PET-OMAD-S (machine-learned potential) gives LaAuSn (F-43m) a shear modulus (Hill average) of 21.17 GPa, a Young's modulus (Hill average) of 57.98 GPa, an elastic constant C11 of 113.0 GPa, an elastic constant C12 of 54.30 GPa, an elastic constant C44 of 16.97 GPa and a Poisson's ratio (Hill average) of 0.369.

PBEsol predicts that TiNbVBi (No. 139) has a lowest optical phonon at the zone centre (negative if imaginary) of 73.20 cm⁻¹.